Q: What does r²SCAN give for Rb2BiAuO4 in P-1, No. 2?
A: The shear modulus is 13 GPa and the tensile modulus is 33 GPa.